Relaxed structures from a DFT study of S at the coincidence interface of Ir(111) with N-terminated WC-type TaN(0001)

They can include metastable forms and reference structures, such as a clean host or a free molecule. Learned potentials proposed many of the starting structures, and made any amorphous part.

A periodic cell (Ir93N52STa39), relaxed in r2SCAN with the first 42 atoms held:
185
Lattice="10.8748 0 0 -5.4374 9.4178 0 -0.4424 0.3898 22.8331" pbc="T T T"
Ta 2.518 2.429 19.241
Ta 5.437 3.144 19.211
Ta 8.373 3.817 19.227
Ta 0.431 4.548 19.25
Ta 3.359 5.335 19.235
Ta 6.307 6.026 19.199
Ta -1.634 6.714 19.235
Ta -3.7 8.926 19.242
Ta 7.546 0.942 19.285
Ta -0.363 1.655 19.287
Ta 1.271 7.481 19.29
Ta 4.24 8.224 19.278
Ta -0.823 9.672 19.267
N 5.052 4.891 20.339
N -2.933 5.482 20.339
N 4.171 2.059 20.404
N 7.041 2.669 20.366
N -0.926 3.288 20.415
N 2.119 4.188 20.413
N -0.013 6.172 20.416
N 3.01 7.044 20.401
N 6.004 7.678 20.366
N -2.02 8.349 20.378
N 9.274 0.473 20.512
N 1.413 1.151 20.454
N 0.789 9.212 20.477
Ir 5.238 0.463 22.201
Ir -0.283 5.341 22.249
Ir -0.427 0.524 22.306
Ir 2.227 0.54 22.324
Ir 7.886 0.484 22.339
Ir 3.841 2.701 22.312
Ir 6.597 2.845 22.31
Ir -1.568 2.986 22.341
Ir 2.414 5.045 22.276
Ir 5.122 5.132 22.324
Ir -3.023 5.276 22.327
Ir 3.671 7.456 22.255
Ir -4.503 7.576 22.338
Ir -1.763 7.695 22.265
Ir 1.035 7.58 22.386
Ir 1.052 2.857 22.463
Ir 6.935 4.039 1.649
Ir -1.246 8.756 1.635
Ir 0.115 1.699 1.713
Ir 2.86 1.653 1.701
Ir 5.602 1.658 1.652
Ir 8.313 1.708 1.674
Ir 1.485 4.049 1.698
Ir 4.22 3.992 1.662
Ir -1.229 4.089 1.68
Ir 2.837 6.348 1.662
Ir -2.61 6.413 1.657
Ir 0.104 6.414 1.674
Ir 5.534 6.361 1.659
Ir -4.001 8.738 1.681
Ir 4.198 8.731 1.675
Ir 1.5 8.751 1.674
Ir 1.482 0.901 3.901
Ir 4.214 0.89 3.867
Ir 6.927 0.894 3.877
Ir 9.632 0.904 3.899
Ir 2.852 3.23 3.88
Ir 5.568 3.238 3.876
Ir 0.116 3.268 3.903
Ir 8.274 3.257 3.879
Ir -1.248 5.62 3.897
Ir 1.491 5.592 3.893
Ir 4.201 5.583 3.88
Ir 6.912 5.602 3.874
Ir -2.598 7.972 3.856
Ir 0.135 7.97 3.896
Ir 2.85 7.953 3.87
Ir 5.554 7.952 3.875
Ir 0.124 0.108 6.083
Ir 2.843 0.123 6.094
Ir 5.571 0.112 6.11
Ir -1.249 2.475 6.12
Ir 1.469 2.471 6.121
Ir 4.202 2.46 6.114
Ir 6.919 2.467 6.112
Ir -2.605 4.824 6.114
Ir 0.109 4.828 6.1
Ir 2.837 4.807 6.107
Ir 5.564 4.799 6.108
Ir -3.942 7.178 6.085
Ir -1.252 7.198 6.073
Ir 1.488 7.178 6.079
Ir 4.221 7.164 6.07
Ir 2.845 9.519 6.104
Ir 0.065 1.671 8.309
Ir 2.833 1.718 8.335
Ir 5.574 1.675 8.347
Ir 8.234 1.657 8.332
Ir 6.901 4.02 8.333
Ir 2.908 6.344 8.261
Ir 5.6 6.345 8.311
Ir -2.547 6.441 8.315
Ir 0.094 6.476 8.256
Ir 1.49 8.718 8.337
Ir 4.211 8.694 8.287
Ir -3.942 8.769 8.293
Ir -1.204 8.798 8.314
Ir 1.417 4.019 8.372
Ir 4.211 3.989 8.351
Ir -1.303 4.066 8.366
S 1.38 5.806 10.002
Ir -2.52 8.094 10.436
Ir 9.556 0.752 10.467
Ir 1.407 0.929 10.457
Ir 4.194 1.085 10.503
Ir 7.982 3.087 10.534
Ir -0.159 3.187 10.501
Ir 4.479 5.38 10.517
Ir 7.148 5.636 10.517
Ir 2.941 7.753 10.454
Ir 5.638 7.904 10.454
Ir 6.86 0.626 10.566
Ir 2.688 3.29 10.561
Ir -1.002 5.898 10.571
N 4.256 1.918 12.309
N 7.14 2.674 12.297
N 2.153 4.049 12.345
N 5.02 4.8 12.316
N -2.936 5.52 12.348
N -0.037 6.257 12.333
N 0.889 9.192 12.293
N 9.304 0.51 12.427
N 1.288 1.149 12.427
N -0.714 3.32 12.392
N 2.929 7.102 12.357
N 5.856 7.784 12.422
N -2.126 8.393 12.372
Ta 7.551 0.969 13.487
Ta 2.573 2.4 13.49
Ta 5.478 3.132 13.481
Ta 8.408 3.835 13.488
Ta 0.47 4.596 13.492
Ta 3.36 5.331 13.463
Ta 6.271 6.018 13.478
Ta -1.651 6.721 13.494
Ta 1.241 7.48 13.471
Ta 4.179 8.201 13.536
Ta -3.721 8.914 13.545
Ta -0.804 9.638 13.456
Ta -0.376 1.694 13.564
N 9.216 0.475 15.014
N 1.295 1.2 15.011
N 4.213 1.919 14.963
N 7.138 2.638 14.965
N -0.806 3.363 14.997
N 2.129 4.107 14.971
N 5.045 4.83 14.955
N -2.898 5.524 14.965
N 0.025 6.263 14.979
N 2.943 7 14.985
N 5.88 7.71 14.998
N -2.058 8.435 14.986
N 0.85 9.168 14.962
Ta 7.552 0.951 16.388
Ta -0.388 1.678 16.409
Ta 2.539 2.41 16.376
Ta 5.461 3.128 16.352
Ta 8.393 3.843 16.367
Ta 0.445 4.576 16.375
Ta 3.367 5.309 16.361
Ta 6.299 6.024 16.356
Ta -1.642 6.747 16.369
Ta 1.277 7.477 16.378
Ta 4.204 8.2 16.395
Ta -3.731 8.924 16.387
Ta -0.808 9.65 16.369
N 5.032 4.827 17.736
N -2.899 5.534 17.741
N 9.234 0.467 17.816
N 1.293 1.199 17.784
N 4.206 1.927 17.765
N 7.13 2.625 17.761
N -0.812 3.357 17.777
N 2.106 4.105 17.763
N 0.03 6.266 17.781
N 2.937 7.002 17.781
N 5.888 7.72 17.764
N -2.047 8.447 17.766
N 0.86 9.166 17.806

A periodic cell (Ir92N52STa39), relaxed in r2SCAN with the first 42 atoms held:
184
Lattice="10.8748 0 0 -5.4374 9.4178 0 -0.4424 0.3898 22.8331" pbc="T T T"
Ta 2.518 2.429 19.241
Ta 5.437 3.144 19.211
Ta 8.373 3.817 19.227
Ta 0.431 4.548 19.25
Ta 3.359 5.335 19.235
Ta 6.307 6.026 19.199
Ta -1.634 6.714 19.235
Ta -3.7 8.926 19.242
Ta 7.546 0.942 19.285
Ta -0.363 1.655 19.287
Ta 1.271 7.481 19.29
Ta 4.24 8.224 19.278
Ta -0.823 9.672 19.267
N 5.052 4.891 20.339
N -2.933 5.482 20.339
N 4.171 2.059 20.404
N 7.041 2.669 20.366
N -0.926 3.288 20.415
N 2.119 4.188 20.413
N -0.013 6.172 20.416
N 3.01 7.044 20.401
N 6.004 7.678 20.366
N -2.02 8.349 20.378
N 9.274 0.473 20.512
N 1.413 1.151 20.454
N 0.789 9.212 20.477
Ir 5.238 0.463 22.201
Ir -0.283 5.341 22.249
Ir -0.427 0.524 22.306
Ir 2.227 0.54 22.324
Ir 7.886 0.484 22.339
Ir 3.841 2.701 22.312
Ir 6.597 2.845 22.31
Ir -1.568 2.986 22.341
Ir 2.414 5.045 22.276
Ir 5.122 5.132 22.324
Ir -3.023 5.276 22.327
Ir 3.671 7.456 22.255
Ir -4.503 7.576 22.338
Ir -1.763 7.695 22.265
Ir 1.035 7.58 22.386
Ir 1.052 2.857 22.463
Ir -1.248 8.743 1.644
Ir 2.859 1.642 1.71
Ir 5.602 1.646 1.655
Ir 0.117 1.683 1.721
Ir 8.314 1.695 1.677
Ir 1.483 4.041 1.704
Ir 4.218 3.983 1.665
Ir 6.935 4.032 1.652
Ir -1.228 4.079 1.683
Ir 2.837 6.341 1.666
Ir -2.609 6.405 1.664
Ir 0.105 6.404 1.679
Ir 5.533 6.356 1.666
Ir -4 8.723 1.695
Ir 1.501 8.737 1.682
Ir 4.198 8.718 1.687
Ir 1.491 0.883 3.919
Ir 4.22 0.871 3.877
Ir 6.928 0.875 3.88
Ir 9.633 0.886 3.913
Ir 0.12 3.249 3.9
Ir 2.853 3.216 3.883
Ir 5.569 3.222 3.881
Ir 8.275 3.239 3.88
Ir -1.244 5.599 3.907
Ir 1.489 5.576 3.911
Ir 4.197 5.564 3.887
Ir 6.912 5.582 3.877
Ir -2.585 7.946 3.888
Ir 0.136 7.947 3.909
Ir 2.844 7.93 3.888
Ir 5.551 7.923 3.907
Ir -1.241 2.434 6.106
Ir 1.477 2.45 6.126
Ir 4.206 2.443 6.122
Ir 6.919 2.441 6.118
Ir -2.601 4.796 6.116
Ir 0.116 4.809 6.136
Ir 2.824 4.793 6.137
Ir 5.555 4.78 6.114
Ir -3.951 7.145 6.098
Ir 1.479 7.142 6.134
Ir 4.2 7.133 6.104
Ir -1.232 7.156 6.115
Ir -5.306 9.498 6.095
Ir -2.584 9.511 6.105
Ir 0.14 9.497 6.123
Ir 2.842 9.485 6.12
Ir 0.079 1.637 8.309
Ir 8.232 1.63 8.334
Ir 2.84 1.676 8.337
Ir -1.286 4.003 8.315
Ir 4.178 3.973 8.346
Ir 6.901 4.005 8.342
Ir 5.583 6.318 8.332
Ir -2.578 6.376 8.308
Ir -3.919 8.726 8.303
Ir -1.194 8.746 8.303
Ir 4.223 8.67 8.3
Ir 5.576 1.647 8.35
Ir 1.404 4.016 8.383
Ir 2.834 6.305 8.366
Ir 0.136 6.369 8.426
Ir 1.508 8.654 8.379
Ir 9.578 0.782 10.465
Ir 1.45 0.89 10.457
Ir 4.217 1.082 10.509
Ir 7.997 3.097 10.522
Ir -0.129 3.183 10.464
Ir 2.652 3.31 10.535
Ir 4.388 5.39 10.508
Ir 7.068 5.611 10.517
Ir 2.991 7.771 10.48
Ir 5.651 7.901 10.45
Ir -2.439 8.02 10.452
Ir 6.865 0.633 10.556
S -0.663 6.397 10.597
N -0.026 6.361 12.232
N 4.248 1.943 12.296
N 7.147 2.7 12.285
N -0.724 3.393 12.338
N 2.135 4.099 12.29
N 5.019 4.829 12.298
N -2.936 5.585 12.33
N 2.916 7.098 12.329
N 0.891 9.223 12.292
N 9.298 0.537 12.414
N 1.301 1.171 12.414
N 5.836 7.786 12.42
N -2.116 8.394 12.383
Ta 3.357 5.351 13.447
Ta 4.627 0.251 13.453
Ta 7.553 1.001 13.481
Ta -0.367 1.739 13.531
Ta 2.562 2.44 13.475
Ta 5.473 3.157 13.469
Ta 8.409 3.88 13.457
Ta 0.469 4.634 13.455
Ta 6.281 6.035 13.472
Ta -1.659 6.743 13.532
Ta 1.263 7.532 13.468
Ta 4.181 8.237 13.53
Ta -3.724 8.931 13.531
N 2.126 4.128 14.948
N 5.042 4.843 14.949
N 0.034 6.287 14.946
N 9.222 0.5 15.004
N 1.29 1.225 14.999
N 4.211 1.942 14.954
N 7.139 2.66 14.956
N -0.802 3.39 14.972
N -2.906 5.54 14.963
N 2.948 7.023 14.975
N 5.876 7.735 14.996
N -2.066 8.46 14.985
N 0.851 9.192 14.964
Ta 5.46 3.143 16.346
Ta 7.553 0.968 16.383
Ta -0.389 1.696 16.396
Ta 2.537 2.426 16.367
Ta 8.393 3.859 16.357
Ta 0.446 4.594 16.357
Ta 3.366 5.324 16.352
Ta 6.296 6.039 16.353
Ta -1.642 6.762 16.365
Ta 1.278 7.493 16.371
Ta 4.205 8.217 16.39
Ta -3.733 8.942 16.383
Ta -0.81 9.666 16.367
N 5.031 4.836 17.733
N -2.898 5.543 17.738
N 9.235 0.477 17.813
N 1.291 1.21 17.779
N 4.204 1.937 17.762
N 7.131 2.636 17.757
N -0.812 3.369 17.769
N 2.103 4.116 17.756
N 0.031 6.274 17.776
N 2.938 7.01 17.778
N 5.887 7.729 17.763
N -2.047 8.456 17.765
N 0.86 9.176 17.804

A periodic cell (Ir93N52STa39), relaxed in r2SCAN with the first 42 atoms held:
185
Lattice="10.8748 0 0 -5.4374 9.4178 0 -0.4424 0.3898 22.8331" pbc="T T T"
Ta 2.518 2.429 19.241
Ta 5.437 3.144 19.211
Ta 8.373 3.817 19.227
Ta 0.431 4.548 19.25
Ta 3.359 5.335 19.235
Ta 6.307 6.026 19.199
Ta -1.634 6.714 19.235
Ta -3.7 8.926 19.242
Ta 7.546 0.942 19.285
Ta -0.363 1.655 19.287
Ta 1.271 7.481 19.29
Ta 4.24 8.224 19.278
Ta -0.823 9.672 19.267
N 5.052 4.891 20.339
N -2.933 5.482 20.339
N 4.171 2.059 20.404
N 7.041 2.669 20.366
N -0.926 3.288 20.415
N 2.119 4.188 20.413
N -0.013 6.172 20.416
N 3.01 7.044 20.401
N 6.004 7.678 20.366
N -2.02 8.349 20.378
N 9.274 0.473 20.512
N 1.413 1.151 20.454
N 0.789 9.212 20.477
Ir 5.238 0.463 22.201
Ir -0.283 5.341 22.249
Ir -0.427 0.524 22.306
Ir 2.227 0.54 22.324
Ir 7.886 0.484 22.339
Ir 3.841 2.701 22.312
Ir 6.597 2.845 22.31
Ir -1.568 2.986 22.341
Ir 2.414 5.045 22.276
Ir 5.122 5.132 22.324
Ir -3.023 5.276 22.327
Ir 3.671 7.456 22.255
Ir -4.503 7.576 22.338
Ir -1.763 7.695 22.265
Ir 1.035 7.58 22.386
Ir 1.052 2.857 22.463
Ir 6.933 4.041 1.649
Ir -1.248 8.753 1.643
Ir 0.113 1.694 1.712
Ir 2.861 1.653 1.705
Ir 5.599 1.658 1.655
Ir 8.309 1.708 1.672
Ir 4.219 3.994 1.662
Ir -1.233 4.094 1.678
Ir 1.484 4.053 1.692
Ir -2.613 6.416 1.66
Ir 0.103 6.416 1.676
Ir 2.834 6.35 1.664
Ir 5.533 6.363 1.66
Ir -4.002 8.733 1.683
Ir 4.197 8.728 1.674
Ir 1.498 8.75 1.676
Ir 1.477 0.906 3.893
Ir 4.215 0.891 3.876
Ir 6.922 0.895 3.886
Ir 9.629 0.906 3.89
Ir 2.853 3.234 3.874
Ir 5.567 3.242 3.878
Ir 0.116 3.259 3.87
Ir 8.272 3.26 3.877
Ir -1.25 5.622 3.895
Ir 1.49 5.594 3.902
Ir 4.198 5.588 3.88
Ir 6.908 5.606 3.876
Ir -2.592 7.969 3.885
Ir 0.136 7.971 3.901
Ir 2.845 7.955 3.876
Ir 5.544 7.951 3.89
Ir 0.131 0.121 6.08
Ir 2.849 0.121 6.094
Ir 5.574 0.114 6.122
Ir 8.292 0.109 6.094
Ir -1.246 2.476 6.109
Ir 1.476 2.473 6.106
Ir 4.21 2.468 6.116
Ir 6.92 2.474 6.114
Ir -2.608 4.83 6.113
Ir 0.117 4.809 6.076
Ir 2.834 4.818 6.117
Ir 5.558 4.81 6.108
Ir -3.95 7.18 6.101
Ir -1.243 7.18 6.089
Ir 1.491 7.166 6.102
Ir 4.207 7.166 6.093
Ir 0.076 1.696 8.304
Ir 2.834 1.718 8.318
Ir 8.236 1.674 8.332
Ir 1.429 4.047 8.331
Ir 4.181 4.011 8.34
Ir 6.893 4.033 8.331
Ir -1.293 4.074 8.338
Ir 0.159 6.336 8.273
Ir 2.866 6.331 8.35
Ir 5.574 6.349 8.32
Ir -2.585 6.426 8.325
Ir 1.568 8.718 8.339
Ir 4.227 8.712 8.29
Ir -3.945 8.777 8.286
Ir -1.203 8.809 8.334
Ir 5.575 1.713 8.365
S 0.049 7.792 10.004
Ir 9.588 0.82 10.467
Ir 1.424 0.968 10.451
Ir 4.188 1.18 10.506
Ir 8.016 3.132 10.534
Ir -0.108 3.262 10.487
Ir 2.626 3.354 10.517
Ir 4.383 5.417 10.515
Ir 7.069 5.64 10.539
Ir 3.007 7.791 10.489
Ir 5.64 7.943 10.451
Ir -2.594 8.109 10.464
Ir 6.891 0.725 10.595
Ir -1.091 5.817 10.561
N 4.254 1.925 12.323
N 7.141 2.685 12.294
N 2.143 4.064 12.313
N 5.016 4.807 12.3
N -2.935 5.527 12.341
N -0.011 6.198 12.313
N 2.899 7.081 12.327
N 0.906 9.241 12.331
N 9.297 0.516 12.42
N 1.303 1.154 12.426
N -0.699 3.307 12.386
N 5.853 7.785 12.421
N -2.146 8.401 12.389
Ta 7.559 0.979 13.5
Ta 2.574 2.405 13.486
Ta 5.475 3.14 13.479
Ta 8.412 3.838 13.486
Ta 0.47 4.586 13.485
Ta 3.359 5.332 13.451
Ta 6.268 6.015 13.47
Ta -1.637 6.722 13.481
Ta 1.23 7.479 13.465
Ta 4.176 8.2 13.528
Ta -0.804 9.635 13.466
Ta -0.375 1.684 13.562
Ta -3.734 8.918 13.558
N 5.044 4.832 14.95
N 9.216 0.472 15.015
N 1.293 1.198 15.013
N 4.213 1.922 14.963
N 7.141 2.643 14.965
N -0.808 3.36 14.996
N 2.13 4.105 14.961
N -2.895 5.524 14.959
N 0.025 6.261 14.974
N 2.939 7 14.972
N 5.872 7.711 14.996
N -2.056 8.433 14.99
N 0.849 9.166 14.973
Ta 7.551 0.95 16.392
Ta -0.389 1.676 16.409
Ta 2.539 2.41 16.374
Ta 5.461 3.129 16.351
Ta 8.393 3.844 16.366
Ta 0.444 4.575 16.371
Ta 3.366 5.308 16.355
Ta 6.299 6.024 16.353
Ta -1.643 6.746 16.366
Ta 1.276 7.477 16.376
Ta 4.202 8.199 16.392
Ta -3.731 8.923 16.39
Ta -0.809 9.649 16.373
N 5.032 4.828 17.734
N -2.899 5.535 17.74
N 9.234 0.466 17.816
N 1.293 1.199 17.784
N 4.206 1.928 17.765
N 7.13 2.627 17.761
N -0.812 3.357 17.776
N 2.106 4.106 17.76
N 0.03 6.265 17.779
N 2.936 7.001 17.779
N 5.886 7.718 17.763
N -2.047 8.446 17.767
N 0.859 9.165 17.808

A periodic cell (Ir93N52STa39), relaxed in r2SCAN with the first 42 atoms held:
185
Lattice="10.8748 0 0 -5.4374 9.4178 0 -0.4424 0.3898 22.8331" pbc="T T T"
Ta 2.518 2.429 19.241
Ta 5.437 3.144 19.211
Ta 8.373 3.817 19.227
Ta 0.431 4.548 19.25
Ta 3.359 5.335 19.235
Ta 6.307 6.026 19.199
Ta -1.634 6.714 19.235
Ta -3.7 8.926 19.242
Ta 7.546 0.942 19.285
Ta -0.363 1.655 19.287
Ta 1.271 7.481 19.29
Ta 4.24 8.224 19.278
Ta -0.823 9.672 19.267
N 5.052 4.891 20.339
N -2.933 5.482 20.339
N 4.171 2.059 20.404
N 7.041 2.669 20.366
N -0.926 3.288 20.415
N 2.119 4.188 20.413
N -0.013 6.172 20.416
N 3.01 7.044 20.401
N 6.004 7.678 20.366
N -2.02 8.349 20.378
N 9.274 0.473 20.512
N 1.413 1.151 20.454
N 0.789 9.212 20.477
Ir 5.238 0.463 22.201
Ir -0.283 5.341 22.249
Ir -0.427 0.524 22.306
Ir 2.227 0.54 22.324
Ir 7.886 0.484 22.339
Ir 3.841 2.701 22.312
Ir 6.597 2.845 22.31
Ir -1.568 2.986 22.341
Ir 2.414 5.045 22.276
Ir 5.122 5.132 22.324
Ir -3.023 5.276 22.327
Ir 3.671 7.456 22.255
Ir -4.503 7.576 22.338
Ir -1.763 7.695 22.265
Ir 1.035 7.58 22.386
Ir 1.052 2.857 22.463
Ir 6.933 4.04 1.648
Ir -1.25 8.753 1.639
Ir 0.113 1.692 1.711
Ir 2.857 1.651 1.699
Ir 5.599 1.656 1.654
Ir 8.309 1.708 1.672
Ir 1.483 4.05 1.69
Ir 4.218 3.992 1.659
Ir -1.233 4.09 1.676
Ir 2.834 6.348 1.661
Ir -2.613 6.415 1.66
Ir 0.102 6.413 1.674
Ir 5.532 6.363 1.659
Ir -4.002 8.733 1.681
Ir 1.498 8.749 1.673
Ir 4.199 8.727 1.675
Ir 1.482 0.899 3.904
Ir 4.212 0.889 3.87
Ir 6.923 0.895 3.875
Ir 9.633 0.909 3.888
Ir 2.85 3.228 3.869
Ir 5.565 3.239 3.875
Ir 0.112 3.257 3.872
Ir 8.27 3.258 3.876
Ir -1.254 5.619 3.892
Ir 1.485 5.588 3.895
Ir 4.197 5.583 3.876
Ir 6.906 5.603 3.875
Ir 5.544 7.948 3.89
Ir -2.595 7.965 3.88
Ir 0.131 7.968 3.893
Ir 2.846 7.952 3.867
Ir 0.12 0.115 6.087
Ir 2.84 0.118 6.09
Ir 5.572 0.113 6.107
Ir 8.291 0.103 6.079
Ir -1.257 2.474 6.118
Ir 1.466 2.468 6.107
Ir 4.2 2.465 6.108
Ir 6.913 2.471 6.112
Ir -2.613 4.829 6.115
Ir 0.113 4.806 6.076
Ir 2.829 4.805 6.103
Ir 5.559 4.804 6.108
Ir -3.953 7.176 6.096
Ir -1.242 7.178 6.091
Ir 1.491 7.163 6.077
Ir 4.209 7.158 6.088
Ir 0.062 1.694 8.31
Ir 2.822 1.717 8.322
Ir 8.226 1.659 8.332
Ir 1.42 4.038 8.334
Ir 4.176 4 8.34
Ir 6.892 4.028 8.333
Ir -1.296 4.077 8.334
Ir 2.875 6.315 8.281
Ir 5.579 6.346 8.326
Ir -2.563 6.445 8.342
Ir 0.144 6.356 8.258
Ir 1.509 8.732 8.276
Ir 4.223 8.701 8.29
Ir -3.954 8.772 8.297
Ir -1.242 8.81 8.292
Ir 5.554 1.697 8.354
S 0.637 7.58 10.103
Ir -2.544 8.127 10.442
Ir 9.571 0.797 10.469
Ir 1.405 0.959 10.458
Ir 4.17 1.137 10.499
Ir 7.973 3.083 10.534
Ir -0.136 3.264 10.488
Ir 2.614 3.358 10.52
Ir 4.401 5.404 10.515
Ir 7.102 5.632 10.531
Ir 2.936 7.727 10.458
Ir 5.621 7.928 10.454
Ir 6.839 0.662 10.577
Ir -1 5.951 10.61
N 4.253 1.919 12.312
N 7.143 2.695 12.307
N 2.14 4.07 12.316
N 5.023 4.811 12.299
N -2.917 5.528 12.335
N 9.302 0.519 12.426
N 1.29 1.155 12.424
N -0.714 3.321 12.385
N 0.008 6.218 12.356
N 2.903 7.093 12.355
N 5.86 7.792 12.416
N -2.117 8.41 12.376
N 0.901 9.229 12.358
Ta 7.557 0.981 13.501
Ta 2.577 2.405 13.483
Ta 5.473 3.14 13.479
Ta 8.412 3.844 13.488
Ta 0.475 4.58 13.496
Ta 3.368 5.331 13.452
Ta 6.28 6.022 13.47
Ta -1.639 6.728 13.492
Ta 1.24 7.483 13.509
Ta 4.179 8.199 13.524
Ta -3.717 8.915 13.546
Ta -0.8 9.641 13.476
Ta -0.371 1.693 13.56
N 5.047 4.833 14.949
N 9.22 0.474 15.014
N 1.298 1.199 15.009
N 4.214 1.924 14.964
N 7.142 2.643 14.968
N -0.804 3.361 14.998
N 2.134 4.105 14.964
N -2.893 5.527 14.961
N 0.028 6.259 14.988
N 2.948 7.002 14.981
N 5.882 7.71 14.993
N -2.055 8.434 14.991
N 0.854 9.173 14.985
Ta 7.555 0.953 16.395
Ta -0.386 1.677 16.408
Ta 2.542 2.411 16.374
Ta 5.463 3.13 16.351
Ta 8.394 3.845 16.367
Ta 0.447 4.575 16.376
Ta 3.37 5.309 16.357
Ta 6.301 6.025 16.353
Ta -1.64 6.747 16.37
Ta 1.279 7.478 16.387
Ta 4.207 8.2 16.392
Ta -3.729 8.924 16.387
Ta -0.807 9.652 16.377
N 5.034 4.829 17.734
N -2.898 5.535 17.741
N 9.237 0.467 17.816
N 1.294 1.2 17.783
N 4.206 1.93 17.766
N 7.131 2.628 17.762
N -0.811 3.357 17.777
N 2.108 4.106 17.761
N 0.031 6.265 17.783
N 2.941 7.002 17.782
N 5.889 7.72 17.763
N -2.047 8.447 17.767
N 0.861 9.168 17.811

A periodic cell (Ir93N52STa39), relaxed in r2SCAN with the first 42 atoms held:
185
Lattice="10.8748 0 0 -5.4374 9.4178 0 -0.4424 0.3898 22.8331" pbc="T T T"
Ta 2.518 2.429 19.241
Ta 5.437 3.144 19.211
Ta 8.373 3.817 19.227
Ta 0.431 4.548 19.25
Ta 3.359 5.335 19.235
Ta 6.307 6.026 19.199
Ta -1.634 6.714 19.235
Ta -3.7 8.926 19.242
Ta 7.546 0.942 19.285
Ta -0.363 1.655 19.287
Ta 1.271 7.481 19.29
Ta 4.24 8.224 19.278
Ta -0.823 9.672 19.267
N 5.052 4.891 20.339
N -2.933 5.482 20.339
N 4.171 2.059 20.404
N 7.041 2.669 20.366
N -0.926 3.288 20.415
N 2.119 4.188 20.413
N -0.013 6.172 20.416
N 3.01 7.044 20.401
N 6.004 7.678 20.366
N -2.02 8.349 20.378
N 9.274 0.473 20.512
N 1.413 1.151 20.454
N 0.789 9.212 20.477
Ir 5.238 0.463 22.201
Ir -0.283 5.341 22.249
Ir -0.427 0.524 22.306
Ir 2.227 0.54 22.324
Ir 7.886 0.484 22.339
Ir 3.841 2.701 22.312
Ir 6.597 2.845 22.31
Ir -1.568 2.986 22.341
Ir 2.414 5.045 22.276
Ir 5.122 5.132 22.324
Ir -3.023 5.276 22.327
Ir 3.671 7.456 22.255
Ir -4.503 7.576 22.338
Ir -1.763 7.695 22.265
Ir 1.035 7.58 22.386
Ir 1.052 2.857 22.463
Ir 6.936 4.04 1.647
Ir -1.246 8.756 1.631
Ir 0.119 1.695 1.713
Ir 2.86 1.652 1.704
Ir 5.604 1.657 1.651
Ir 8.317 1.709 1.672
Ir 1.484 4.05 1.693
Ir 4.219 3.993 1.659
Ir -1.226 4.09 1.671
Ir -2.61 6.419 1.655
Ir 0.105 6.415 1.669
Ir 2.84 6.35 1.654
Ir 5.535 6.365 1.658
Ir -4 8.736 1.683
Ir 4.202 8.73 1.677
Ir 1.504 8.752 1.67
Ir 1.485 0.902 3.908
Ir 4.22 0.888 3.87
Ir 6.934 0.893 3.874
Ir 9.635 0.905 3.897
Ir 2.851 3.23 3.87
Ir 5.572 3.24 3.861
Ir 0.117 3.269 3.893
Ir 8.277 3.261 3.876
Ir -1.241 5.628 3.872
Ir 1.485 5.598 3.878
Ir 4.2 5.586 3.879
Ir 6.913 5.608 3.869
Ir -2.586 7.97 3.876
Ir 0.144 7.962 3.877
Ir 2.856 7.954 3.866
Ir 5.551 7.951 3.891
Ir 0.129 0.117 6.091
Ir 2.852 0.119 6.091
Ir -1.243 2.475 6.109
Ir 1.47 2.474 6.116
Ir 4.198 2.461 6.087
Ir 6.932 2.463 6.091
Ir -2.591 4.843 6.078
Ir 0.111 4.838 6.101
Ir 2.815 4.819 6.083
Ir 5.561 4.815 6.085
Ir -3.943 7.184 6.088
Ir -1.223 7.195 6.089
Ir 1.492 7.164 6.094
Ir 4.213 7.164 6.094
Ir 0.149 9.51 6.087
Ir 2.853 9.508 6.106
Ir 5.585 1.623 8.271
Ir 8.25 1.644 8.323
Ir 0.064 1.696 8.318
Ir 2.813 1.71 8.322
Ir 4.127 4.029 8.261
Ir -1.278 4.093 8.316
Ir 1.404 4.061 8.342
Ir 6.953 4.065 8.267
Ir 2.844 6.339 8.315
Ir 0.155 6.408 8.315
Ir 5.599 6.364 8.309
Ir -2.527 6.466 8.315
Ir 4.226 8.703 8.297
Ir -3.934 8.776 8.297
Ir -1.189 8.789 8.3
Ir 1.512 8.644 8.358
S 5.548 3.219 10.009
Ir -2.482 8.137 10.443
Ir 9.56 0.79 10.47
Ir 1.413 0.955 10.455
Ir 4.219 1.178 10.53
Ir -0.19 3.275 10.493
Ir 2.537 3.365 10.534
Ir 4.473 5.356 10.54
Ir 7.219 5.686 10.537
Ir -0.954 5.943 10.52
Ir 3.022 7.711 10.475
Ir 5.662 7.923 10.453
Ir 6.877 0.519 10.569
Ir 7.884 3.047 10.578
N 0.006 6.267 12.247
N 2.118 4.071 12.326
N 2.915 7.075 12.335
N 0.898 9.177 12.309
N 9.294 0.503 12.425
N 1.284 1.155 12.426
N 4.23 1.924 12.366
N 7.139 2.663 12.38
N -0.729 3.308 12.39
N 5.027 4.819 12.372
N -2.939 5.558 12.371
N 5.854 7.788 12.425
N -2.129 8.406 12.375
Ta 7.555 0.963 13.51
Ta 2.555 2.404 13.502
Ta 5.465 3.132 13.527
Ta 8.405 3.848 13.494
Ta 0.453 4.601 13.463
Ta 3.353 5.326 13.459
Ta 6.269 6.026 13.5
Ta -1.64 6.725 13.482
Ta 1.24 7.477 13.46
Ta 4.182 8.2 13.537
Ta -0.804 9.636 13.459
Ta -0.382 1.685 13.564
Ta -3.728 8.918 13.551
N 9.215 0.472 15.018
N 1.29 1.2 15.014
N 4.204 1.92 14.982
N 7.138 2.635 14.989
N -0.813 3.365 14.996
N 2.119 4.108 14.964
N 5.04 4.832 14.977
N -2.897 5.525 14.975
N 0.023 6.26 14.959
N 2.939 6.995 14.977
N 5.873 7.714 15.004
N -2.058 8.433 14.984
N 0.848 9.163 14.971
Ta 7.55 0.949 16.396
Ta -0.391 1.678 16.409
Ta 2.534 2.41 16.379
Ta 5.458 3.127 16.368
Ta 8.392 3.844 16.373
Ta 0.441 4.576 16.366
Ta 3.362 5.309 16.362
Ta 6.298 6.026 16.364
Ta -1.643 6.746 16.364
Ta 1.275 7.475 16.373
Ta 4.201 8.2 16.396
Ta -3.733 8.924 16.389
Ta -0.811 9.648 16.373
N 5.028 4.829 17.741
N -2.897 5.536 17.743
N 9.234 0.466 17.817
N 1.291 1.198 17.785
N 4.202 1.925 17.77
N 7.13 2.624 17.767
N -0.812 3.358 17.776
N 2.101 4.106 17.762
N 0.029 6.265 17.777
N 2.935 7.001 17.78
N 5.886 7.722 17.766
N -2.048 8.445 17.765
N 0.858 9.164 17.808
